LaZn$_{3}$ (Cmcm) by PBE => volume 20.6 Å³/atom